A Zn-for-Cd substitution in trigonal YbCdGe in P31m (1 of 9 replaced) was studied in PBEsol, where its substitution energy equals 0.0 eV.
Within PBEsol, tetragonal MgZrN2 in I4_1/amd is found to have a calculated band gap of 0.5 eV.
Within optPBE-vdW, the monoclinic Y6N5F(010) surface in C2/m (d_slab = 15.5 Å) is found to have a calculated band gap of 0.0 eV.
the monoclinic Hf2NiSi2(010) surface in C2/m (d_slab = 5.8 Å) was studied in SevenNet-0 (machine-learned potential), where its specific surface energy equals 2.1 J/m².